DFT results

We ran band alignment in G0W0 (on r2SCAN's bands) on a (101)-oriented surface of Cs₂HfI₄Cl₂ [I4/mmm, No. 139] (against: water) (remark: about 0.3 eV less on a face of like energy; the crystal distorts in a learned potential) and found that its G₀W₀ band-edge margin for HER at pH 7 is 1.13 eV and its G₀W₀ minimum band-edge margin for overall water splitting at neutral pH on the lowest-energy surface is 1.13 eV.
We ran band alignment in G0W0 (on r2SCAN's bands) on a (110)-oriented surface of MgGaAlO₄ [Imma, No. 74] (against: water) and found that its G₀W₀ band-edge margin for HER at pH 7 is 2.20 eV, its O₂/H₂O redox energy at pH 7 relative to the G0W0 quasiparticle VBM is 3.14 eV and its G0W0 min(HER margin, OER margin) at pH = 7 is 2.20 eV.
When the (11-20) surface of ZnHfN2 [P3m1] (atoms: as cut, against: water) is calculated with band alignment in G0W0 (on r2SCAN's bands), the G₀W₀ band-edge margin for HER at pH 7 is 1.95 eV, the O₂/H₂O redox energy at pH 7 relative to the G0W0 quasiparticle VBM is 0.21 eV and the G0W0 min(HER margin, OER margin) at pH = 7 is 0.21 eV.
We ran band alignment in G0W0 (on r2SCAN's bands) on a (111)-oriented surface of KNa₃Ga₄Te₈ [P2₁, No. 4] (against: water) (remark: from the mean of two faces 1.1 eV apart; about 0.5 eV less on a face of like energy) and found that its G₀W₀ band-edge margin for HER at pH 7 is 0.74 eV and its G₀W₀ minimum band-edge margin for overall water splitting at neutral pH on the lowest-energy surface is 0.74 eV.
When the (101) surface of Cs2HfI4Br2 [P42/mnm] is calculated with band alignment in G0W0 (on r2SCAN's bands) (remark: about 0.4 eV less on a face of like energy), the G₀W₀ band-edge margin for HER at pH 7 is 1.19 eV and the G₀W₀ minimum band-edge margin for overall water splitting at neutral pH on the lowest-energy surface is 1.19 eV.
We ran band alignment in G0W0 (on r2SCAN's bands) on a (001)-oriented surface of RbPb₂I₅ [I4/mcm, No. 140] (against: water) (remark: about 1.4 eV less on a face of like energy) and found that its G₀W₀ band-edge margin for HER at pH 7 is 1.09 eV.